DFT results

the Au-Ag-In compound Au2AgIn (Pmmn) was studied in DFT (r2SCAN), where its ΔHf equals -0.2 eV atom⁻¹.
Within DFT (r2SCAN), Li4SrEuPb2 (R-3m) is found to have a maximum magnetic moment on an individual atom of 6.92 μB, a saturation magnetic polarisation Js of 0.00 T, an absolute spin polarisation at the Fermi level of 0.0 % and an energy advantage of parallel spin alignment over the best alternative arrangement of -1 meV per magnetic atom.
RbLa2Br4Cl (I4/mcm) was studied in DFT (r2SCAN), where its theoretical Eg^dir equals 0.39 eV.
Within hybrid DFT (HSE06), TlAuS2 (thallium gold sulfide) (P4/mbm) is found to have a theoretical Eg^dir of 1.43 eV, a mass per unit volume of 7.47 g/cm3 and a ΔE vs. competing phases of 44 meV per atom.
Within DFT (PBE), CsTl2VS4 (Ama2) is found to have a ΔHf of -0.8 eV atom⁻¹.
When PdF3 (R-3) is measured, the saturation moment per atom is 0.225 μB (LiSbF6 type, 4.2 K, magnetization vs 1/H). Within DFT (r2SCAN), palladium trifluoride (R-3) is found to have a total magnetic moment per atom of 0.2 μB/atom.
Within r²SCAN+rVV10, monoclinic iron(III) niobate (P2/c) is found to have a maximum magnetic moment on an individual atom of 3.86 μB, a saturation magnetic polarisation Js of 0.00 T and an energy advantage of parallel spin alignment over the best alternative arrangement of -25.9 meV per magnetic atom.
AlGeSbO6 (P312) was studied in DFT (r2SCAN), where its shear modulus G equals 123 GPa and its Young's modulus E equals 309 GPa.
orthorhombic perovskite calcium hafnate was studied in r²SCAN+rVV10, where its mass per unit volume equals 7.03 g/cm3, its ΔE vs. competing phases equals -38 meV per atom and its cohesive energy equals 7.20 eV atom⁻¹.
AgPaB2O6 (R-3) (start: r²SCAN) was studied in GW (G0W0@r²SCAN), where its theoretical energy gap equals 5.5 eV.
NaInS2 (sodium indium sulfide) (R-3m) was studied in an optimally tuned hybrid (PBE-based), where its short-range HFX fraction αSR (tuned) equals 25.3 % and its spread of the Wannier function used for tuning equals 2.45 Å².
the Cs-Cd-Tl compound Cs5Cd2Tl11 (Amm2) was studied in DFT (r2SCAN), where its volume per atom equals 39 Å3/atom.
Fe2BaSeS3 (Cm) was studied in DFT (r2SCAN), where its ΔHf equals -1.1 eV atom⁻¹.
Li2InGaS4 (lithium indium gallium sulfide) (I-4) was studied in HSEsol, where its ΔHf equals -1.1 eV atom⁻¹.
the Li-Cd-Sn compound Li2CdSn (Fm-3m) was studied in DFT (r2SCAN), where its total magnetic moment per atom equals 0.0 μB/atom.
BaHfTe3 (barium hafnium telluride) (P63/mmc) was studied in r²SCAN+rVV10, where its total magnetic moment per atom equals 0.0 μB/atom.